strontium arsenide in P3̄m1 by PBEsol => lattice constant a 5.206 angstrom, lattice constant c 6.721 angstrom, crystal density 4.343 g/cm3, mean NN distance 3.130 angstrom, average distance from As to its 8 nearest neighbors 3.245 angstrom